hybrid DFT (HSE06) run on intermetallic Ti8Ir2Ga(110) surface (space group C2/m), 8.2 Å thin film finished: work function Φ = 3.5 eV
DFT (LDA) run on Mo3Ru2Ni (space group P-6m2), (11-20) surface, 6.8 Å film finished: work function Φ = 4.2 eV